{"compound": "Ba,Ta-codoped polar orthorhombic HfO2 (Pca2₁) with 3.12% Ba and 6.25% Ta on the cation sites", "system": "no applied stress, Hf29Ta2BaO64 quasirandom supercell (one configuration), homogeneous reversal via polar-spacer layer interchange", "method": "GGA-PBEsol", "remark": "the same calculation in r2SCAN+rVV10 missed its lab check; real films switch at far lower fields", "E_c,int from the path's maximum slope, forward direction [MV/cm]": 13.4, "backward-switching intrinsic E_c, from the steepest gradient of the energy–polarization path [MV/cm]": 11.5}
{"compound": "Ca-doped polar orthorhombic (Pca2_1) HfO2 with Ca on 3.12% of cation sites, compensating vacancies on 1.56% and uncompensated vacancies on 3.12% of the O sites", "system": "zero stress, one Hf31CaO61 SQS supercell, coherent switching path through the t-phase", "method": "GGA-PBEsol", "remark": "the same calculation in r2SCAN+rVV10 missed its lab check; probably an upper bound; real films switch at far lower fields", "E_c,int from the path's maximum slope, forward direction [MV/cm]": 16.8, "backward-switching intrinsic E_c, from the steepest gradient of the energy–polarization path [MV/cm]": 15.1}
{"compound": "wurtzite AlN with Mg on 16.7% of the cation sites and Si on 16.7% of the cation sites", "system": "(0001) film at +2% biaxial strain, one quasi-random Al32Mg8Si8N48 cell, uniform polarization reversal through the layered hexagonal structure", "method": "LDA", "remark": "the same calculation in r2SCAN+rVV10 missed its lab check; real films switch at far lower fields", "E_c,int from the path's maximum slope, forward direction [MV/cm]": 27.8, "backward-switching intrinsic E_c, from the steepest gradient of the energy–polarization path [MV/cm]": 27.9}
{"compound": "GaN (wurtzite), Be content 12.5% and Hf content 12.5% of cation sites", "system": "zero stress, single Ga36Be6Hf6N48 SQS, homogeneous polarization switching via the nonpolar h-BN-like phase", "method": "r2SCAN+rVV10", "remark": "this method missed its lab check; real films switch at far lower fields", "E_c,int from the path's maximum slope, forward direction [MV/cm]": 27.4, "backward-switching intrinsic E_c, from the steepest gradient of the energy–polarization path [MV/cm]": 26.9}
{"compound": "polar orthorhombic (Pca21) Hf0.5Zr0.5O2 with Ca on 6.25% of the cation sites and compensating vacancies on 3.12% of the O sites", "system": "biaxially strained (0%) (111) film, single Hf15Zr15Ca2O62 SQS, coherent polarization reversal by exchange of the polar and nonpolar spacer layers", "method": "r2SCAN+rVV10", "remark": "this method missed its lab check; real films switch at far lower fields", "E_c,int from the path's maximum slope, forward direction [MV/cm]": 7.9, "backward-switching intrinsic E_c, from the steepest gradient of the energy–polarization path [MV/cm]": 3.9}
{"compound": "Al0.67Sc0.33N (wurtzite), Zn content 2.08% and Ti content 2.08% of cation sites", "system": "zero stress, single Al30Sc16TiZnN48 SQS, homogeneous polarization switching via the nonpolar h-BN-like phase", "method": "r²SCAN", "remark": "the same calculation in r2SCAN+rVV10 missed its lab check; real films switch at far lower fields", "E_c,int from the path's maximum slope, forward direction [MV/cm]": 12.2, "backward-switching intrinsic E_c, from the steepest gradient of the energy–polarization path [MV/cm]": 11.4}
{"compound": "polar orthorhombic (Pca21) HfO2 with La on 6.25% of the cation sites and compensating vacancies on 1.56% of the O sites", "system": "Hf30La2O63 SQS (one configuration), (001) film strained biaxially by 0%, collective polarization reversal, anions crossing the cation planes, Pbcm-mediated", "method": "GGA-PBEsol", "remark": "the same calculation in r2SCAN+rVV10 missed its lab check; real films switch at far lower fields", "E_c,int from the path's maximum slope, forward direction [MV/cm]": 18.2, "backward-switching intrinsic E_c, from the steepest gradient of the energy–polarization path [MV/cm]": 17.9}
{"compound": "polar orthorhombic (Pca21) Hf0.5Zr0.5O2 with Sr on 6.25% of the cation sites and compensating vacancies on 3.12% of the O sites", "system": "Hf15Zr15Sr2O62 SQS (one configuration), (111) film strained biaxially by +2%, collective polarization reversal, anions crossing the cation planes, Pbcm-mediated", "method": "r2SCAN+rVV10", "remark": "this method missed its lab check; real films switch at far lower fields", "E_c,int from the path's maximum slope, forward direction [MV/cm]": 19.8, "backward-switching intrinsic E_c, from the steepest gradient of the energy–polarization path [MV/cm]": 17.0}